## rock-salt GaN in Fm-3m, Sc substituting for Ga, 1 in 16
HSE06 results
calculated largest energy gap near the Fermi level: 1.816 eV
calculated energy separation between the highest filled and lowest empty states: 1.816 eV
lab value: undoped GaN (hexagonal): band gap = 3.4 eV (298 K, direct, approximate)

## Co4 In1 Mn2 Zn1 in P4/mmm
r²SCAN results
remark: doubtful
atomic volume: 12.6 Å^3/atom

## Al1 Nb2 Ru3(110) surface in P4/mmm, 8.8 Å film
r²SCAN+D3(BJ)+SOC results
vacuum work function: 4.47 eV

## Fe3O4 in Amm2, B substituting for Fe (site 1 of 2), 1 in 18
HSE06 results
remark: doubtful: it includes the strain energy of another functional's geometry
energy of substitution: -0.31 eV

## Mn2ZrWO8 in Cmmm, (010) surface, 10.5 Å film
r²SCAN results
remark: not the ground state
magnetic moment: 0.67 μ_B/atom

## Ge2 La3 Pt4 in C2/m, neutral Ge$_{\mathrm{i}}$ defect, 27-atom cell, from the pure elements
PBEsol results
energy of formation: -0.16 eV

## Y3IrPd2Al3 in P-62m, (10-10) surface, 12.1 Å film
r²SCAN results
vacuum work function: 3.02 eV

## Al1 As1 In3 Sb3 in P3m1, neutral In$_{\mathrm{Sb}}$ defect (site 3 of 3), 32-atom cell, from the pure elements
PBEsol results
energy of formation: 1.28 eV

## Ge1 Hf1 Ru1 in Cc, Sn$_{\mathrm{Ge}}$ defect (next to 3 Hf and 6 Ru), 1 in 12
MACE-MPA-0 (machine-learned potential) results
energy of substitution: 0.90 eV

## C1 N1 in Pnnm, As$_{\mathrm{C}}$ defect, 1 in 16
HISS results
remark: doubtful
calculated largest energy gap near the Fermi level: 2.306 eV

## tetragonal barium molybdate, Ti$_{\mathrm{Mo}}$ defect, 1 in 4
HSE06 results
energy of substitution: 2.30 eV

## Cd3 Zr1 in Pm$\bar{3}$m, neutral C$_{\mathrm{i}}$ defect, 32-atom cell
r²SCAN results
max. displacement of host atoms: 0.159 Å

## Mo3 S5 Se1 in P3m1, Bi$_{\mathrm{Mo}}$ defect (site 2 of 3), 1 in 12
r²SCAN+rVV10 results
net spin magnetic moment per cell: 1 μ_B
largest local magnetic moment (spin contribution): 0.236 μ_B

## In1 Mg2 Na1 Se4 in I$\bar{4}$2m, Pb$_{\mathrm{In}}$ defect, 1 in 5
HISS results
calculated largest energy gap near the Fermi level: 1.296 eV
calculated energy separation between the highest filled and lowest empty states: 0.908 eV
net spin magnetic moment per cell: 1 μ_B
largest local magnetic moment (spin contribution): 0.155 μ_B

## Ba4 O10 Ti3 in Fmm2, Zr$_{\mathrm{Ti}}$ defect (site 1 of 2), 1 in 6
r²SCAN results
energy of substitution: -0.85 eV

## Cs1 Fe1 Mo2 O8 in P$\bar{3}$, neutral V$_{\mathrm{Mo}}$ defect, 36-atom cell
PBEsol results
remark: not the ground state
calculated energy separation between the highest filled and lowest empty states: 0.313 eV

## Cd7 Pb1 S8 in Amm2, neutral V$_{\mathrm{Cd}}$ defect (site 2 of 4), 32-atom cell, from the pure elements
SCAN+rVV10 results
remark: doubtful: it includes the strain energy of another functional's geometry
energy of formation: 3.04 eV

## Mo1 Ta1(100) surface in C2/m, 7.9 Å film
PBEsol results
remark: doubtful
N(E) within ~0.2 eV of E$_{F}$: 0.773 states/eV per atom

## Pd1 Pt1 Zr6 in I4/mmm
EAM (force field) results
lowest optical phonon frequency at Γ (imaginary shown as negative): 64.79 cm-1

## Cu1 Ga1 Si2 Sr1(100) surface in I$\bar{4}$m2, 8.5 Å film
HSEsol results
vacuum work function: 3.62 eV

## Nb3 Zn1 in Pm$\bar{3}$n, neutral C$_{\mathrm{i}}$ defect, 32-atom cell, Zn-rich
SOGGA results
remark: doubtful: it includes the strain energy of another functional's geometry
energy of formation: 0.43 eV

## Ga1 La1 Pd2(10$\bar{1}$0) surface in P6$_{3}$/mmc, 7.6 Å film
vdW-DF3-opt1 results
vacuum work function: 3.64 eV

## Al1 As2 In5 N4 in P3m1, Sn$_{\mathrm{In}}$ defect (site 1 of 5), 1 in 15
HSE06 results
N(E) within ~0.4 eV of E$_{F}$: 0.105 states/eV per atom

## LuPb2SbO6 in C2/m, neutral O interstitial, 30-atom cell
r²SCAN results
remark: doubtful: the cell's symmetry or starting geometry may have kept it from a lower structure
max. displacement of host atoms: 0.276 Å

## Co3 Ge3 Pd1 Si1(010) surface in Cm, 3.6 Å film
HSE12s results
vacuum work function: 4.87 eV

## Mo2 Si3 Ti3 in Amm2
WC results
N(E) within ~0.4 eV of E$_{F}$: 0.761 states/eV per atom

## high-pressure δ-vanadium(V) oxide, Ag$_{\mathrm{V}}$ defect, 1 in 8
HSE06 results
remark: doubtful: it includes the strain energy of another functional's geometry
energy of substitution: 12.42 eV

## Cd2Hg2Mg3Zn3Se10 in Pm
mTASK results
optical absorption threshold at 10 per micron: 3.572 eV
optical reflectance for 589 nm light: 18.06 %
refractive index at 589 nm: 2.451
k at 589 nm: 0.234
refractive index at 193 nm: 2.399

## Ba1 Zn1(10$\bar{1}$0) surface in P6$_{3}$/mmc, 12.0 Å film
r²SCAN+SOC results
remark: doubtful: it includes the strain energy of another functional's geometry
specific surface energy: 0.59 J m⁻²

## TaWSi in Pnma, Nb substituting for Ta, 1 in 8
MS0 results
N(E) within ~0.4 eV of E$_{F}$: 0.585 states/eV per atom

## C3 Ta1 Ti2 in P$\bar{3}$m1, P$_{\mathrm{C}}$ defect (next to 3 Ta and 3 Ti), 1 in 12
optPBE-vdW results
N(E) within ~0.4 eV of E$_{F}$: 0.270 states/eV per atom

## magnesium boron nitride (Mg$_{3}$BN$_{3}$) in P6$_{3}$/mmc, Au$_{\mathrm{B}}$ defect, 1 in 6
r²SCAN results
a-axis lattice constant: 3.544 Å
c: 16.32 Å
mean dopant-site bond length (CN = 2): 1.914 Å
change in cell volume per atom: 2.491 %